At the LDA level, a thin (11-20)-oriented layer of Ga₂NAs (about 7 Å thick (on the ordered crystal's own axes), with Sb for the outermost As) shows a computed smallest direct gap of 0.533 eV.
At the PBE level, titanium-site hafnium (Hf_{Ti}) (site 2 of 3) in monoclinic Ti₄Mo₄C₅ (space group Cm, No. 8) (1 in 8) shows a D(E) averaged from about 0.4 eV below to about 0.4 eV above EF of 0.520 states/eV per atom.
At the PET-MAD-S 1.6 (machine-learned potential) level, orthorhombic TiMoTe₄ (space group Pmn2₁, No. 31) (remark: doubtful: it includes the strain energy of another functional's geometry) shows an E_f of -0.45 eV atom⁻¹.
According to LDA, ZnGe2SiTe2 (space group R3m) has a D(E) averaged from about 0.2 eV below to about 0.2 eV above EF of 0.242 states/eV per atom.
At the WC level, selenium-site antimony (Sb_{Se}) (site 3 of 5) in a sheet of Sn₃SSe₅ (1 in 15) (remark: doubtful) shows a total spin magnetic moment of the cell of 0.963 Bohr magnetons.
At the rev-vdW-DF2 level, 3R-MoS2 (space group R3m) (remark: doubtful: it includes the strain energy of another functional's geometry) shows an E_f of -1.04 eV atom⁻¹. When MoS2 (P63/mmc) is measured, the formation enthalpy is -275.4 kJ/mol, or -0.9514 eV/atom (298 K).
At the revPBE+D3(BJ) level, selenium-site bromine (Br_{Se}) (site 1 of 5) in monoclinic ordered In₀.₇₅Ga₀.₂₅Se₀.₆₂₅S₀.₃₇₅ (space group Pm, No. 6) (20% Br) (remark: doubtful) shows a total spin magnetic moment of the cell of 0.000 Bohr magnetons and a maximum local spin moment of 0.000 Bohr magnetons.
At the HSE06@PBE level, lonsdaleite (C) (space group P6₃/mmc, No. 194) shows a computed smallest direct gap of 6.281 eV. In the lab, C (diamond, Fd-3m) shows a smallest direct gap of 7.3 eV.
At the PBEsol level, the (110) surface of orthorhombic Fe₂CoNi (space group Pmmm, No. 47) (8.1 Å film) shows a nearest-neighbor distance averaged over all atoms of 2.435 Å, a slab thickness d between the centres of the outermost atoms of 6.053 Å and a shortest interatomic distance of 2.426 Å.
At the PBEsol level, the (11-20) surface of CuPt-ordered Ga₀.₅Al₀.₅As (8.0 Å film) shows a conduction band minimum below the vacuum level of 4.21 eV.
According to HSE06, the (110) surface of chalcopyrite MgSnAs₂ (space group I-42d, No. 122) (8.7 Å film) has a computed electronic band gap of 1.48 eV.
At the PBE level, a neutral vacant phosphorus site (Va_{P}) in antifluorite Rh₂P (24-atom cell) shows a D(E) averaged from about 0.4 eV below to about 0.4 eV above EF of 0.605 states/eV per atom.
According to PBE+D3(BJ), a sheet of InGaSSe (space group P3m1) (2 layers) has an electron effective mass of 0.17 m₀.
At the rev-vdW-DF2 level, the (100) surface of monoclinic W₂MoSi₆ (space group C2/m, No. 12) (11.8 Å film) (remark: doubtful: it includes the strain energy of another functional's geometry) shows a surface formation energy of 2.69 J m⁻².
At the LDA level, the (10-10) surface of rhombohedral NiFe (space group R-3m, No. 166) (5.0 Å film) (remark: doubtful: it includes the strain energy of another functional's geometry) shows a surface formation energy of 3.19 J m⁻².
According to rev-vdW-DF2, Mn substituting for Sb (next to 6 Se) in GeSb2Se2Te2 (space group R3m) (1 in 8) has a unit-cell parameter a of 4.114 Å, a c-axis length of 39.79 Å, an average distance from the impurity site to the 6 nearest atoms of 2.722 Å and a change in cell volume per atom of -2.652 %.